{"compound": "Ca2Ag2SeTeF2", "space_group": "P4mm", "method": "r²SCAN", "electron effective mass [m_e]": 0.29}
{"compound": "Ag2CdGeTe4", "space_group": "I-4", "method": "HSE", "electron effective mass [m_e]": 0.09}
{"compound": "Pb4Ge2SeTe5", "space_group": "P3m1", "method": "r²SCAN", "electron effective mass [m_e]": 0.20}
{"compound": "Hf2GePtS8", "space_group": "C2/m", "method": "GGA-PBEsol", "remark": "doubtful", "electron effective mass [m_e]": 0.38}
{"compound": "CsKNb2O6", "space_group": "R3m", "method": "M11-L", "electron effective mass [m_e]": 1.70}
{"compound": "Cu2SnSiS4", "space_group": "I-42m", "method": "r²SCAN", "electron effective mass [m_e]": 0.55}
{"compound": "InAl4As4Sb", "space_group": "R3m", "method": "GGA-PBEsol", "electron effective mass [m_e]": 0.08}
{"compound": "Cs3Ag2Cl2Br3", "space_group": "I4/mmm", "method": "r2SCAN+D4", "electron effective mass [m_e]": 0.39}
{"compound": "Be5CdTe6", "space_group": "P31m", "method": "LDA", "electron effective mass [m_e]": 0.24}
{"compound": "Sr2Ga2Si2PN5", "space_group": "P1", "method": "HLE17", "electron effective mass [m_e]": 0.38}
{"compound": "MgSiAsP", "space_group": "I212121", "method": "r²SCAN", "electron effective mass [m_e]": 0.34}
{"compound": "CsCdZn3As3", "space_group": "Pmm2", "method": "r²SCAN", "remark": "doubtful: the gap is so narrow that the bands may be inverted", "electron effective mass [m_e]": 0.22}
{"compound": "ScInAu2O6", "space_group": "P2/m", "method": "r²SCAN", "electron effective mass [m_e]": 2.98}
{"compound": "CuHg2GaSe2S2", "space_group": "P1", "method": "HISS", "electron effective mass [m_e]": 0.11}
{"compound": "zinc silicon nitride", "space_group": "P3m1", "method": "r²SCAN", "electron effective mass [m_e]": 0.26}
{"compound": "MgBeGeSiAs4", "space_group": "I-4", "method": "GGA-PBEsol", "electron effective mass [m_e]": 0.30}